crystal & space group & system & functional & remark & result \\
\hline
GaN(0001) with a mixed termination of 75% Ga–NH₂ and 25% Ga–NH₃ & - & etch step *Ga + *NH2 + HF(g) + NH3(g) → *Ga-F + NH3(g) + NH3(g) (HF turning NH2 into NH3, with NH3 as the proton's relay), simulation cell with a 1.05 nm² cross-section parallel to the surface & transition-state theory on HSE06-D3(BJ)//r2SCAN+rVV10 & not checked against measurements; the polar slab has an unscreened field & base-10 logarithm of the forward rate constant in s⁻¹ at 25 °C, with an intermediate as the initial state -10.0; base-10 logarithm of the forward rate constant in s⁻¹ at 250 °C, with an intermediate as the initial state 0.0; base-10 logarithm of the forward rate constant in s⁻¹ at 600 °C, with an intermediate as the initial state 5.3 \\
product complex (PC) for the ligand exchange RuHCl(CO)₃(g) + SiH₄(g) → RuH₂(CO)₃(g) + SiH₃Cl(g) & - & S = 0 & ωB97X-D3(BJ) & - & distance between the Ru and Cl atoms whose bond is broken in the reaction 4.11 Å; MBO of the Ru–Cl bond that breaks in the reaction 0.03; distance between the Si and H atoms whose bond is broken in the reaction 2.20 Å; MBO of the Si–H bond that breaks in the reaction 0.14; Ru-H bond distance (bond that forms during the reaction) 1.63 Å; Ru–H Mayer BO (bond made in the reaction) 0.71 \\
non-crystalline ZrF₄ & - & reaction Zr(PMe3)* + 4 F* → Zr vacancy + ZrF4(PMe3)(g) at a top Zr atom (originally bonded to 6 F), simulation cell with a 1.39 nm² cross-section parallel to the surface & HSE06-D3(BJ)//r2SCAN+rVV10 & not checked against measurements; one site of one small amorphous model & energy to desorb the etch product 3.36 eV \\
interstitial boron in the Σ5 (310)[001] symmetrical tilt grain boundary of face-centred cubic Cu & - & 0.20 nm² of GB area per B atom, stretched perpendicular to the GB plane at 0 K, in-plane lattice parameters fixed, bicrystal of 40 sites, 3.6 Å minimum width, GBs 12 Å apart, strain measured from the undoped bicrystal length, tension taken as positive & RPBE & - & normal stress σ at a strain of 0% -1.8 GPa; normal stress σ at a strain of 3% 2.6 GPa; normal stress σ at a strain of 6% 6.3 GPa; normal stress σ at a strain of 9% 9.4 GPa; normal stress σ at a strain of 12% 11.4 GPa; normal stress σ at a strain of 15% 13.2 GPa \\
NiSi & No. 62 & pair of oxygen atoms substituting for nickel in off-center positions, MnP structure type, 96-site cell, separated by 2.80 Å (3.34 Å between the unrelaxed lattice sites), 1 common host neighbour(s), both O with 3 Si neighbours & PBEsol on rescaled r2SCAN geometries & not checked against measurements; may include binding to the vacancy beside O & E_b (positive if bound) -0.414 eV \\
near-interfacial oxygen vacancy in the HfO₂/Si(001) system & - & 1.0 Å into the amorphous HfO2 from interface 2, the lower (001) face of Si against HfO2, total charge 0, reaction: the O vacancy + H2 → 2 H on its cations & r2SCAN+rVV10 + transition-state theory with a kT/h prefactor & one path at one site in one model; the H2 is bound to the site; may include a change elsewhere in the stack; not checked against measurements & zero-point-corrected log10 of the reverse reaction rate in s⁻¹ at 125 °C -4.1; zero-point-corrected log10 of the reverse reaction rate in s⁻¹ at 400 °C 3.1 \\
dissociation of adsorbed acac into adsorbed CH₃C(O)CHC(CH₂)O and H on Ir(100) & - & acac: acetylacetonate & r2SCAN+rVV10//rev-vdW-DF2 & not checked against measurements & energy of reaction with all species adsorbed separately -0.78 eV \\
lone V atom on a free-standing 1H-MoS₂ sheet, one layer thick, with Re substituting for one Mo & - & - & HSE06+rVV10 on r2SCAN+rVV10 geometries & not checked against measurements; a trap on the path costs more to leave; assumes that the spin changes freely & barrier to cross the sheet from its landing position 1.09 eV \\
WOF3 adsorbed on Si-terminated tetragonal WSi2(112) precovered with 12.1 O per nm² & - & 1.24 nm² cell & rev-vdW-DF2 & the surface itself rearranges; the layer rearranges into a higher form than its reference, and a lower one may exist; may include a further rebuilding of the surface & nearest surface Si distance from adsorbate W 2.39 Å; shortest adsorbate-surface W-W bond length 3.39 Å; nearest surface Si distance from adsorbate F 1.73 Å; nearest surface Si distance from adsorbate O 1.73 Å; d_max(W-F) within the adsorbate 2.30 Å; W–O bond length in the adsorbate 1.84 Å \\
the reaction Sc(N(CH3)2)3(g) + 3/2 Si2Cl6(g) → ScSi(s) + 2 SiCl4(g) + 3 CH3NCH2(g) + H2(g) + HCl(g) & - & - & ωB97M(2) with measured sublimation enthalpies and rev-vdW-DF2's formation energy of the solid & the same calculation in ωB97M-V missed its lab check & ΔH_rxn(298 K) 2.69 eV \\
O-site F in amorphous In-Zn mixed oxide ([In]:[Zn] = 1:5) & - & at the oxygen position bound to zinc at 2.02, 2.04 and 2.05 Å and to indium at 2.30 Å before defect formation & DD-PBE0 & a learned potential made the glass; not checked against measurements; one site in one model & Fermi level, counted upwards from the conduction band minimum, at which the ion takes two electrons and parts into a neutral O vacancy and a distant ion (charge +1) 0.34 eV \\
TaC & No. 225 & vacancy-assisted iron migration, replacing tantalum, with a tantalum-site vacancy as its partner & r2SCAN & not checked against measurements; activation energies built on it missed their lab check & migration barrier in all three dimensions 4.38 eV; highest saddle-point energy for solute jumps, relative to the most stable solute–vacancy pair 1.61 eV \\
non-crystalline La₂Si₂O₇ & - & reaction La-O + H2S → La-SH + H-O of one molecule with one La-O bond, at one 2.64 Å bond picked for a low transition state and for a low product, with the attacked La bonded to 9 O, and the leaving O to 3 La at angles of 95° and 138° to the bond, before the molecule comes & r2SCAN+rVV10 & a learned potential made the glass & q_Bader(attacked La) 2.23 e; leaving O Bader charge -1.31 e \\
Ru(CH₂CHCHCH₂)(CO)₃ on CO/Ru(0001) at a precoverage of 7.5 CO/nm² & - & 1.59 nm² of surface per periodic cell & rev-vdW-DF2 & - & shortest adsorbate-surface Ru-Ru bond length 2.62 Å; nearest surface Ru distance from adsorbate C 2.03 Å; nearest surface Ru distance from adsorbate O 2.18 Å; d_max(Ru-C) within the adsorbate 2.28 Å; max. C-C bond length (adsorbate) 1.43 Å; d_max(C-O) within the adsorbate 1.24 Å \\
an O vacancy near the interface of HfO2 on GaAs(110) & - & 2.0 Å into the amorphous HfO2 from interface 1, the upper (110) face of GaAs against HfO2, at a site bonded to 3 Hf & HSE06 & one site in one model; one charge is only metastable; the glass itself may hold the carrier; this method missed its lab check & E(0/-1) − E_V, with E_V of GaAs 1.51 eV; (0/-1) charge transition level below the CBM of GaAs -0.26 eV; E(0/-1) − E_V, with E_V of amorphous HfO₂ 4.97 eV; separation between the amorphous HfO₂ conduction-band edge and the 0/-1 trap level, E_C − E_t 0.59 eV \\
isolated Pt adatom on the clean p(2×2) buckled-dimer Ge(100) surface & - & - & r2SCAN+rVV10 & a lower site may have been missed & closest Ge separation at the diffusion saddle point (lowest-barrier hop) 2.36 Å; h_TS of the easiest hop (zero at the clean surface's outermost atom) 0.44 Å; q_Bader at the saddle point of the easiest hop -0.63 e; adatom local spin magnetic moment, magnitude, by Hirshfeld analysis at the saddle of the minimum-barrier hop 0.00 Bohr magnetons \\
monoclinic ZrO₂ & - & nearest-neighbor Si(Zr)–Y(Zr) pair, defect charge of -1 & r2SCAN & such values missed their lab check & initial-state O 1s BE shift vs. pristine bulk (one atom, 4.3 Å from defect center) -0.26 eV \\
monolayer WS₂ & - & one impact of a neutral 15 eV Ar atom, normal incidence (polar angle 0°), impact parameter 0.1 Å to the highest atom (S), 0.10 Å to top S and 1.73 Å to W 1.6 Å below the top, slab temperature 0 K, depths below the host's topmost atom, negative above & r2SCAN molecular dynamics & one trajectory, not a mean & E_k(slab) after 1.3 fs 0.00 eV; E_k(slab) after 8.9 fs 0.00 eV; E_k(slab) after 16.7 fs 0.02 eV; E_k(slab) after 25.1 fs 0.84 eV; E_k(slab) after 29.4 fs 2.58 eV; E_k(slab) after 58.5 fs 5.57 eV \\
N dangling bond (backed by three Ga) near the interface of HfO₂ on GaN(0001) & - & 1.1 Å into the GaN from interface 2, the N face, (000-1), of GaN against HfO2, total charge 0, reaction: N• + H2 → N-H + H & r2SCAN+rVV10 & one path at one site in one model; not checked against measurements & total-energy change from separated reactants to separated products 0.08 eV \\
cubic Y₂O₃ & No. 206 & Ir(Y), Wyckoff 8a site, 6-fold coordinated by O, mean neighbour distance 2.28 Å & DD-RSH-CAM & spin-orbit coupling matters here, and is left out; less sure for a partly filled d or f shell; the host's gap may be too wide & charge-state transition level (−1/0) referenced to the VBM 5.38 eV \\
4H-SiC & No. 186 & nearest-neighbor As(Si)–Cl(C) pair, on the C h site and the Si h site, net spin polarization 0 μB in the 0 charge state and 1 μB in the -1 charge state & HSE06 & depends on the cell's size; such barriers missed their lab check, and real ones can be far lower & classical electron capture barrier at charge 0 from the configuration coordinate diagram 0.13 eV; nonradiative electron capture barrier in the Marcus approximation, charge state 0 before capture 0.12 eV \\
anatase TiO₂ (110) (bulk I41/amd, free-standing slab, 12 cation layers) & - & 3 H₂O adsorbed on each surface per 25 Å² cell & r2SCAN+rVV10 & not checked against measurements; some molecules are loosely bound and turn easily; sensitive to the arrangement of H & mean cation–anion bond length in cation layer 1 (numbered from the higher-vacuum-level side) 1.931 Å; mean cation–anion bond length in cation layer 2 (numbered from the higher-vacuum-level side) 1.949 Å; mean cation–anion bond length in cation layer 3 (numbered from the higher-vacuum-level side) 1.944 Å; mean cation–anion bond length in cation layer 4 (numbered from the higher-vacuum-level side) 1.945 Å; mean cation–anion bond length in cation layer 5 (numbered from the higher-vacuum-level side) 1.945 Å; mean cation–anion bond length in cation layer 6 (numbered from the higher-vacuum-level side) 1.945 Å \\
an O vacancy near the interface of amorphous La2O3 on amorphous SiO2 & - & 1.2 Å into the amorphous SiO2 from interface 1, total charge 0, reaction: Si-Si + H2O → Si-OH + H-Si & HSE06 & one path at one site in one model; a route with other bond changes is lower; not checked against measurements & E_TS − E_FS 3.14 eV \\
Al₃Sc & No. 221 & L12 structure, shear along [112̄] on (111) at a constant pressure of 8 GPa, other stresses relaxed, stress and strain taken relative to the hydrostatic state & r2SCAN & - & separation of the neighboring aluminum atoms pulled apart most when sheared to 17.5% strain 3.105 Å; separation of the neighboring aluminum atoms pulled apart most when sheared to 19.5% strain 3.141 Å; separation of the neighboring aluminum atoms pulled apart most when sheared to 21% strain 3.168 Å; separation of the neighboring aluminum atoms pulled apart most when sheared to 21.9% strain 3.184 Å; separation of the neighboring aluminum atoms pulled apart most when sheared to 22.8% strain 3.198 Å; separation of the neighboring aluminum atoms pulled apart most when sheared to 24.5% strain 3.227 Å \\
HfZrO₄ & No. 7 & nearest-neighbor W(Hf)–V(Hf) pair, polar orthorhombic phase, Hf and Zr in alternate (001) planes, charge -1, spin 1/2, about C1 symmetry, nucleus: O with 1 Hf at 2.12 Å, 1 Zr at 2.15 Å and 1 O at 2.23 Å, with the most spin & HSE06 & this charge is never the stable one & smallest-magnitude principal value of the ¹⁷O hyperfine tensor 78.3 MHz; principal component of A(¹⁷O) with the second-largest magnitude 80.0 MHz; largest-magnitude principal value of the ¹⁷O hyperfine tensor -297 MHz; core correction A_1c to the ¹⁷O Fermi-contact hyperfine coupling 108 MHz \\
AlN & - & Pb(Al), defect charge of +1 & HSE06 (partly with r2SCAN force constants) + T-matrix & not checked against measurements; the defect's scattering is probably a little low; a charged defect's resonance can depend on the cell's size; from a small supercell, whose images affect the defect strongly & minimum resonant phonon-scattering frequency, sharp or broad, from the phase shifts δ(ω) 3.1 THz \\
zinc-blende InP & F-43m & Sn on In's site next to a vacancy of P, charge +1, spin 1/2, about Cs symmetry, nucleus: P with 3 In at 2.57 Å and 1 Sn at 2.61 Å, 4.83 Å from the atom with the most spin & DD-PBE0 on HSE06 geometries & this charge is never the stable one; the isotropic part lacks core polarization & isotropic ³¹P hyperfine coupling constant 75.4 MHz; anisotropic part of the ³¹P hyperfine tensor, (A∥ − a_iso)/2 8.88 MHz \\
a-In–Ga–Zn–O with cation ratio In:Ga:Zn = 5:1:3 & - & O atom (bonded to 4 In; 3.99 Å from the defect) at interstitial H (charge -1; as a hydroxyl; nearest metals Zn at 2.6 Å, Zn at 2.6 Å, In at 2.6 Å, In at 2.6 Å and Ga at 2.7 Å) & r2SCAN & not checked against measurements; a learned potential made the glass; metals trap two of the electrons, and in HSE06 such forms are almost never as stable as charge +1; includes a lasting rearrangement of the glass; without the cell's charged background, about 0.2 eV higher per unit of positive charge; with the core hole its sign may differ & initial-state O 1s core-level shift (CLS) from the mean O binding energy in the defect-free film 0.25 eV; ΔE_B(O 1s, initial state) with respect to the same site in the defect-free cell -0.01 eV \\
gaseous Pt(vtms)(CO)2 & - & name: dicarbonyl(vinyltrimethylsilane)platinum & binary-encounter-Bethe (BEB) theory on Hartree-Fock orbitals with an ωB97M-V threshold & not checked against measurements & total ionisation cross section σ_ion for 70 eV electrons 26.9 Å²; total ionisation cross section σ_ion for 100 eV electrons 26.5 Å²; total ionisation cross section σ_ion for 200 eV electrons 21.5 Å²; total ionisation cross section σ_ion for 500 eV electrons 12.8 Å²; total ionisation cross section σ_ion for 1000 eV electrons 7.83 Å² \\
protonolysis reaction InH(CH₃)₂(g) + H₂(g) → InH₂(CH₃)(g) + CH₄(g) & - & - & ωB97M-V//ωB97X-D3(BJ) & - & heat of reaction ΔH at 298 K -38.3 kJ/mol; ΔG_rxn (100 °C, 1 bar) -43.7 kJ/mol; ΔG_rxn (200 °C, 1 bar) -45.0 kJ/mol; ΔG_rxn (300 °C, 1 bar) -46.1 kJ/mol; ΔG_rxn (400 °C, 1 bar) -47.0 kJ/mol \\
a shorted capacitor of polar (Pca21) Hf0.5Zr0.5O2 (001) between Au(111) electrodes & - & 8 cation planes thick, ordered alloy, fcc Au strained to fit the film, abrupt single-domain model, polarization counted from cubic fluorite, polarized from bottom to top, with one O moved from the film's outermost layer into the electrode at the bottom interface, one per 79 Å², neutral cell & r2SCAN+rVV10 & this method missed its lab check; an electrode reconstructed; includes a change in the film far from the defect & energy with that O displaced into the electrode, relative to leaving it in place 3.45 eV \\
Ta3N5 & Cmcm & Pd on Ta's site, on the 4c site with 6 N neighbours at a mean 2.08 Å & DD-RSH-CAM & a lower state may be missing; less sure for a partly filled d or f shell & charge-state transition level (−3/−2) referenced to the VBM 1.52 eV; charge-state transition level (−3/−2) under the CBM 0.79 eV \\